Au2LaCa2 (P4/mbm, tetragonal); r²SCAN; closest Au–Au contact distance 2.93 Å; nearest-neighbour La–Au distance 3.10 Å; nearest-neighbour Ca–Au distance 3.22 Å
CrS2O8Cl (C2/m, monoclinic); r2SCAN+U+rVV10; nearest-neighbour S–O distance 1.43 Å; nearest-neighbour Cr–O distance 1.92 Å; nearest-neighbour Cl–O distance 2.87 Å
α-ThSi2-type AmSi2; r²SCAN; closest Si–Si contact distance 2.31 Å; nearest-neighbour Am–Si distance 3.08 Å
PON (Cc, monoclinic); r²SCAN; nearest-neighbour P–N distance 1.56 Å; nearest-neighbour P–O distance 1.60 Å
La2SiO4Te (Pbcm, orthorhombic); r²SCAN; nearest-neighbour Si–O distance 1.63 Å; nearest-neighbour La–O distance 2.51 Å; nearest-neighbour La–Te distance 3.24 Å
Ti2ZrScSb2 (I4mm, tetragonal); r²SCAN; closest Ti–Ti contact distance 2.85 Å; nearest-neighbour Ti–Sb distance 2.87 Å; nearest-neighbour Sc–Sb distance 2.92 Å; nearest-neighbour Zr–Sb distance 2.92 Å
Cs4GeSiS6 (Cm, monoclinic); r2SCAN+rVV10; nearest-neighbour Si–S distance 2.07 Å; nearest-neighbour Ge–S distance 2.16 Å; nearest-neighbour Cs–S distance 3.42 Å
MnCaSrS3 (Pnma, orthorhombic); r²SCAN; nearest-neighbour Mn–S distance 2.35 Å; nearest-neighbour Ca–S distance 2.95 Å; nearest-neighbour Sr–S distance 2.96 Å
AgPt3Zr8 (P4/mmm, tetragonal); r²SCAN; nearest-neighbour Zr–Pt distance 2.88 Å; nearest-neighbour Zr–Ag distance 3.02 Å
Pt3IrO8 (P63mc); r²SCAN; nearest-neighbour Ir–O distance 2.01 Å; nearest-neighbour Pt–O distance 2.01 Å
BiNaFr2 (P63/mmc, hexagonal); r2SCAN+rVV10; nearest-neighbour Na–Bi distance 3.39 Å; nearest-neighbour Fr–Bi distance 4.00 Å
PtAsTe4 (C2/m); r2SCAN+rVV10; nearest-neighbour Pt–Te distance 2.72 Å; nearest-neighbour As–Te distance 2.83 Å
Nb6SnCs2Cl18 (R-3, rhombohedral); r2SCAN+rVV10; nearest-neighbour Nb–Cl distance 2.46 Å; nearest-neighbour Sn–Cl distance 2.83 Å; nearest-neighbour Cs–Cl distance 3.47 Å
Al5GaZn (P4/mmm, tetragonal); r²SCAN; nearest-neighbour Zn–Al distance 2.62 Å; nearest-neighbour Ga–Al distance 2.80 Å
GaZn11Zr (C2/m, monoclinic); r²SCAN; closest Zn–Zn contact distance 2.51 Å; nearest-neighbour Zn–Ga distance 2.55 Å; nearest-neighbour Zr–Zn distance 3.03 Å
Bi6Ba8O21 (P-1, triclinic); r²SCAN; nearest-neighbour Bi–O distance 2.03 Å; nearest-neighbour Ba–O distance 2.49 Å
SnLa2Si2 (P4/mbm, tetragonal); r²SCAN; closest Si–Si contact distance 2.37 Å; nearest-neighbour Sn–Si distance 3.06 Å; nearest-neighbour La–Si distance 3.16 Å
NiLa2N2 (I4/mmm, tetragonal); r²SCAN; nearest-neighbour Ni–N distance 1.87 Å; nearest-neighbour La–N distance 2.39 Å
UTlKCl6 (P-31c, trigonal); r2SCAN+U; nearest-neighbour U–Cl distance 2.64 Å; nearest-neighbour K–Cl distance 3.14 Å; nearest-neighbour Tl–Cl distance 3.23 Å
BiPmNa2S4 (P2/m, monoclinic); r²SCAN; nearest-neighbour Bi–S distance 2.83 Å; nearest-neighbour Pm–S distance 2.83 Å; nearest-neighbour Na–S distance 2.93 Å
NpCdTl2S4 (P2/m, monoclinic); r2SCAN+rVV10; nearest-neighbour Np–S distance 2.67 Å; nearest-neighbour Cd–S distance 2.73 Å; nearest-neighbour Tl–S distance 3.13 Å
ZnCoO3 (P-1); r2SCAN+U; nearest-neighbour Co–O distance 1.82 Å; nearest-neighbour Zn–O distance 1.96 Å
PdMn2CsBr8 (P-1, triclinic); r2SCAN+U+rVV10; nearest-neighbour Mn–Br distance 2.44 Å; nearest-neighbour Pd–Br distance 2.49 Å; nearest-neighbour Cs–Br distance 3.73 Å
In9Sr5 (R-3m, rhombohedral); r²SCAN; closest In–In contact distance 3.01 Å; nearest-neighbour Sr–In distance 3.29 Å